Computed values

Formula	System	Functional	Remark	Core-level Si 2p binding-energy shift (relative to the mean line inside the Si without the defect) [eV]
SiO2 on Si(110)	Si atom (bonded to 3 Si at 2.33 to 2.38 Å; 2.1 Å from the defect's centre; 3.0 Å into the Si from the interface) at a Si vacancy (charge -2; 2.9 Å into the Si from the interface) in a stack	HSE06 ΔSCF	atoms' shifts narrowly missed their lab check; one small model of the interface; the frozen core made Si's shifts 12% too large in test molecules	-1.40